DFT results

At the r2SCAN+rVV10 level, an unsupported (100) nanosheet of 7 cation layers taken from cubic rock-salt MgO (Fm-3m) (3×3 cell with bare faces: 1 Zn substituted for Mg, 79 Å² cell, dopant layer = outermost cation layer) (remark: not checked against measurements) shows a mean change on doping in the bond vectors of cation layer 7 (counted from the face near the dopants) of 0.00 Å.